According to DD-r2SCAN, the ($\mathrm{C_{i}}$ + $\mathrm{H_{i}}$) complex in 4H-SiC (space group #186) (ground-state structure at each charge state q) (remark: not checked against measurements) has a (0/+) charge transition level above the VBM of 1.36 eV, a pressure coefficient of the (+1/0) charge transition level with respect to the valence band edge of 7 meV/GPa and a d[E$_C$ − ε(+1/0)]/dP of -4 meV/GPa. At the ωB97X-D3(BJ) level, gaseous AlOF2⁺ (triplet, cation of: difluorooxoaluminium) shows a harmonic frequency 1 of 6 (lowest to highest) of 117 cm⁻¹, a harmonic frequency 2 of 6 (lowest to highest) of 201 cm⁻¹, a harmonic frequency 3 of 6 (lowest to highest) of 203 cm⁻¹, a harmonic frequency 4 of 6 (lowest to highest) of 404 cm⁻¹, a harmonic frequency 5 of 6 (lowest to highest) of 771 cm⁻¹ and a harmonic frequency 6 of 6 (lowest to highest) of 1120 cm⁻¹. According to CCSD(T)//ωB97X-D3(BJ), the gas-phase ion-pair formation e⁻ + IrBr(CO) → Ir(CO)⁺ + Br⁻ + e⁻ (remark: not checked against measurements) has a 0 K thermochemical threshold energy of 8.18 eV. At the detailed balance with unit sticking on rev-vdW-DF2 level, PtF5 adsorbed on Pt(111) (remark: this method missed its lab check on binding energies) shows a log10 k$_{des}$ (s⁻¹) at 200 °C of -19.2, a log10 k$_{des}$ (s⁻¹) at 300 °C of -12.8 and a log10 k$_{des}$ (s⁻¹) at 400 °C of -8.3. At the harmonic transition-state theory on optB88-vdW//rev-vdW-DF2 level, the reaction Al(CH3CH(CH2)CH3)* → Al* + CH3CH(CH2)CH3* on Al-terminated γ-TiAl(110) (remark: the same calculation in rev-vdW-DF2 missed its lab check on barriers) shows a 200 °C forward rate constant, log10(k/s⁻¹) of -0.2, a 300 °C forward rate constant, log10(k/s⁻¹) of 2.1, a 400 °C forward rate constant, log10(k/s⁻¹) of 3.7 and a log10 of the backward rate constant in site⁻¹ s⁻¹ at 300 °C and unit coverages of 10.9. At the r2SCAN on HSE06 geometries level, Mg on Si's site next to interstitial H in α-quartz SiO2 (space group P3221) (charge 0, spin 1/2, about C1 symmetry, nucleus: Si with 4 O at 1.61 to 1.62 Å, 3.81 Å from the atom with the most spin) shows a N↑ − N↓ in the atom's Voronoi cell of -0.003 electrons. At the scalar-relativistic MP2 level, a single gas-phase pair of neutral Ba and Pb atoms (ΔE = E$_{pair}$ − ΣE_atom, lowest electronic state identified) (remark: not checked against measurements) shows an interaction potential at an internuclear distance of 1.1 Å of 257.1 eV. At the B2GP-PLYP-D3(BJ)//ωB97X-D3(BJ) level, Cr⁻ production from gas-phase CrH by electron attachment with H atom loss (remark: not checked against measurements) shows a 0 K thermochemical threshold energy of 1.66 eV.